| crystal | case | method | remark | result |
|---|---|---|---|---|
| a Si dangling bond (backed by two Si and one O) with added OH near the interface of SiO2 on Si0.75Ge0.25(001) strained to Si | 0.8 Å into the Si0.75Ge0.25 from interface 2 | r2SCAN | one site in one model; the site was built around H, so may be tight; a lower structure may be missing; not checked against measurements | binding energy with respect to a gas-phase OH radical, positive when bound, with charge q = 0 before and after 4.54 eV; binding energy of OH (positive for bound) referenced to the free OH radical, EF at the valence-band maximum of Si0.75Ge0.25 4.48 eV; E_bind (gas-phase OH radical reference, >0 = bound), EF at midgap of Si0.75Ge0.25 4.54 eV; binding energy (bound if positive) w.r.t. the free OH radical, n-type limit with EF at the CBM of Si0.75Ge0.25 4.54 eV |
| Si2N2O on Si(001) | Si dangling bond (backed by three Si, a centre of the Pb family) with added OH near the interface, 0.9 Å into the Si from interface 1 | r2SCAN | one site in one model; the site was built around H, so may be tight; a lower structure may be missing; its depth differs with its charge; not checked against measurements | binding energy with respect to a gas-phase OH radical, positive when bound, with charge q = 0 before and after 4.25 eV; E_bind (> 0 for bound) with respect to free OH•, EF at VBM(Si) 4.25 eV; energy released on binding a free OH radical, Fermi level at the middle of the Si band gap 4.25 eV; OH binding energy vs. the free radical, positive when bound, EF at the Si CBM 4.25 eV |
| near-interface Ga dangling bond (N3 backbonds) + OH, SiO2 on polar Al0.25Ga0.75N | 0.6 Å inside Al0.25Ga0.75N from interface 1, where its (0001) metal face meets SiO2 | HSE06 | one site in one model; the site was built around H, so may be tight; a lower structure may be missing; the passivant also bonds to other atoms; not checked against measurements | binding energy with respect to a gas-phase OH radical, positive when bound, with charge q = 0 before and after 4.62 eV; binding energy of OH (positive for bound) referenced to the free OH radical, EF at the valence-band maximum of Al0.25Ga0.75N 1.70 eV; E_bind (gas-phase OH radical reference, >0 = bound), EF at midgap of Al0.25Ga0.75N 3.40 eV; binding energy (bound if positive) w.r.t. the free OH radical, n-type limit with EF at the CBM of Al0.25Ga0.75N 4.62 eV |